First-principles data

LaNdH6 in R-3m, uniaxially strained by -2% along [11-20]
functional: DFT-PBE
magnetic moment per atom: 0.39 μB/atom

Pb2ZrTiO6 in P4mm, -3% biaxial strain in the (100) plane
functional: GW (G₀W₀@PBE)
computed minimum direct band gap: 3.418 eV

WRuN in I-4m2
functional: DFT-r2SCAN
density: 14.07 g/cm^3
avg. NN distance rNN: 2.069 Å
lattice constant a: 4.153 Å
unit-cell edge length c: 8.184 Å
average distance from the W site to its 3 nearest neighbors: 2.070 Å

cubic K2MnF6
functional: DFT-PBEsol
ΔEf: -2.71 eV atom⁻¹